DFT results

Sn_Ti-doped TiO$_{2}$ anatase (I41/amd) at 6.25% Ti-site occupancy (1.8×10^21 cm^-3) (periodic neutral impurities, r2SCAN lattice of the undoped host, spin-orbit coupling neglected) was studied in TASK on r2SCAN geometries (remark: not checked against measurements), where its impurity potential seen by electrons 0.12 eV from E$_{C}$ at a crystal momentum transfer of 0.66 Å⁻¹ (rms matrix element × V$_{cell}$) equals 53 eV Å³.

Within LAK on r2SCAN geometries, InAs (F-43m) with Y on 1.56% of the In sites (2.8×10²⁰ cm⁻³) (periodic array of neutral dopants, at the undoped r2SCAN+rVV10 lattice, no spin-orbit coupling) (remark: not checked against measurements) is found to have an impurity potential seen by electrons 1.25 eV from E$_{C}$ at a crystal momentum transfer of 0.45 Å⁻¹ (rms matrix element × V$_{cell}$) of 110 eV Å³.

β-Ga2O3 (C2/m) with La on 1.67% of the Ga sites (6.3×10²⁰ cm⁻³) (periodic array of neutral dopants, site beside 6 O, at the undoped r2SCAN lattice, no spin-orbit coupling) was studied in TASK on r2SCAN geometries (remark: not checked against measurements), where its impurity potential seen by electrons 0.92 eV from E$_{C}$ at a crystal momentum transfer of 0.56 Å⁻¹ (rms matrix element × V$_{cell}$) equals 37 eV Å³.

cubic ZnS (F-43m) with I/(I+S) = 6.25% (1.6×10²¹ cm⁻³) (periodic neutral impurities, r2SCAN lattice of the undoped host, spin-orbit coupling neglected) was studied in LAK on r2SCAN geometries (remark: not checked against measurements), where its impurity potential seen by electrons 1.21 eV from E$_{C}$ at a crystal momentum transfer of 1.17 Å⁻¹ (rms matrix element × V$_{cell}$) equals 41 eV Å³.